With r2SCAN, we obtain for Ba2Au2In (P4/mbm) a quadrupole coupling size (Au) of 349 MHz and a highest NQR line (Au) of 179 MHz. With r²SCAN+rVV10, we obtain for orthorhombic GeS(100) covered by hexagonal Mg₃BN₃(101̄2) a work of separation of 1.14 J/m² and an interface dipole of -1.66 eV.